Calculated properties

## Zr6CuAu2 (001) surface (I4/mmm, #139)
r2SCAN results
surface energy γ: 1.5 J m⁻²

## trigonal hafnium molybdate (P-31c, #163), H(i) center
the study of a defect (r²SCAN+rVV10, against HSE06's band edges) results
mid-gap defect formation energy in the most favourable chemical-potential limit: -0.15 eV

## Ti2Te3S (P-3m1, #164)
r²SCAN+rVV10 results
calculated band gap: 0.0 eV

## Ba2CeThO6 (P2_1/c, #14)
r2SCAN results
net magnetic moment μ: 0.0 μ_B/atom

## Th4Si3Bi (01-15) surface (R-3m, #166)
r²SCAN+rVV10 results
surface energy γ: 1.3 J m⁻²

## La3BiO2S4 (P2_1/m, #11)
G0W0@r²SCAN (with r²SCAN's spin-orbit coupling added) results
calculated direct bandgap E_g,dir (G0W0 with SOC): 2.88 eV
calculated ΔE_g (direct minus fundamental, SOC-corrected G0W0): 0.16 eV

## GeSiSe4 (P2_1, #4)
r2SCAN results
ε_∞ (r2SCAN): 5.68

## Sb2O4(SO4) (P-1, #2)
HSE06 results
calculated minimum direct energy gap: 3.88 eV
calculated band gap including spin-orbit coupling: 3.86 eV
ρ: 4.65 g/cm^3
signed distance to the hull of all other phases (positive above): -25 meV atom⁻¹

## LiInSn2Sb4 (I-42m, #121)
r²SCAN+rVV10 results
Wulff-shape surface energy Σγ_hkl A_hkl/ΣA_hkl: 0.59 J m⁻²
proportion of the equilibrium particle surface occupied by the dominant facet type: 34 %
flatness of the Wulff polyhedron: 1
elongation ratio of the Wulff shape: 1.08
sphericity Ψ of the equilibrium particle shape: 0.97
formation energy at a particle size of 5 nm: 0.016 eV/atom

## Ni13Pd3B (R-3m, #166)
r2SCAN results
G-modulus: 70 GPa
E-modulus: 188 GPa

## Li2HgIn2S5 (312) surface (Cm, #8)
r2SCAN results
surface energy γ: 0.5 J m⁻²

## Sc2N (P6_3/mmc, #194)
r2SCAN results
V/N: 16 Å³ per atom

## Ba4Ti2O7(O2) (Pmma, #51)
r²SCAN+rVV10 results
net magnetic moment μ: 0.0 μ_B/atom

## HfNi4Ga (F-43m, #216)
r2SCAN results
net magnetic moment μ: 0.0 μ_B/atom

## Ti7W2C6Sb2 (C2/m, #12)
PBEsol results
ΔE_f: -0.7 eV/atom

## Y4Si2PO8Cl (100) surface (P2_1/m, #11)
r2SCAN results
semi-local DFT ionization potential (IP): 3.60 eV
electron affinity (semilocal DFT): 0.96 eV